DFT results

In3As2Sb [I-4m2] by PBE0 -> calculated minimum direct band gap 0.702 eV
Al2SnO5 [Cmcm] by MACE-MPA-0 (machine-learned potential) -> volume 11.3 A^3/atom